Computed values

- CsCl-type NiAl Σ3 (112)[1-10] symmetric tilt boundary with interstitial H, 1.24 at/nm² of solute: r2SCAN meta-GGA minimum H-Ni distance 1.57 Å, grain boundary expansion relative to the clean boundary, measured along the boundary normal 0.01 Å